Calculated properties

DFT (r2SCAN) gives an In atom (neighbours O at 2.14, 2.14, 2.15, 2.18 and 2.24 Å; nearest metal Zn at 3.08 Å; 2.29 Å from the defect) at an O vacancy (charge +1; the missing O was bonded to 2 In, 1 Ga and 1 Zn; nearest metals Ga at 1.9 Å, Zn at 2.0 Å, In at 2.2 Å, In at 2.3 Å and In at 3.7 Å) in InGaZnO4 quenched into the amorphous state at 270 K ps⁻¹ (remark: not checked against measurements; a learned potential made the glass; it may ionize in a larger cell; this method's Ga and In couplings were 30 to 70% too small in two measured radicals; the isotropic part lacks core polarization; this form is never the stable one in HSE06) an isotropic ¹¹⁵In hyperfine coupling of 790 MHz, a principal ¹¹⁵In hyperfine value (smallest in size) of 779 MHz, a principal ¹¹⁵In hyperfine value (middle in size) of 781 MHz and a principal ¹¹⁵In hyperfine value (largest in size) of 811 MHz.